(11-20)-oriented Co3NiCu3 surface (space group R3m, no. 160), film 4.9 angstroms in thickness by GGA-PBEsol (remark: doubtful) => spin polarisation near the Fermi level -63.21 %